| crystal | space group | case | theory | result |
|---|---|---|---|---|
| IrCoNiAl3 | Amm2 | - | DFT-r2SCAN | total magnetic moment per atom 0.20 μB per atom |
| Ca4Zn3In | I4/mmm | (100) surface, 5.2 Å film | DFT-PBEsol | surface formation energy 0.71 J/m² |
| Ga2SnY5 | #69 | neutral point defect Va_{Ga}, 32-atom cell | DFT-r2SCAN | average outward movement of the atoms coordinating the defect site 0.015 Å; largest host-atom relaxation distance 0.169 Å |
| AlAs2In7P6 | #160 | neutral point defect Va_{In} (site 6 of 7), 48-atom cell, from the pure elements | DFT-PBEsol | ΔEf 2.80 eV |